CsPbICl2 (P4/mmm) | PBE | atomic volume 42.6 Å^3/atom
alpha-cristobalite GeO₂, (001) surface plane, 7.3 Å thick layer | PBEsol (remark: doubtful: it includes the strain energy of another functional's geometry) | γ_surf 1.53 J/m²
α-Ga₄GeO₈, neutral oxygen self-interstitial (Oᵢ), vs. pure elements, 26 atoms/cell | PBEsol+D3(BJ) (remark: doubtful: it includes the strain energy of another functional's geometry) | ΔEf 1.69 eV
monoclinic BiSbTe₃ (P2/m), two-dimensional structure, 2 monolayers | HSE06@PBE | electron affinity (EA) 4.17 eV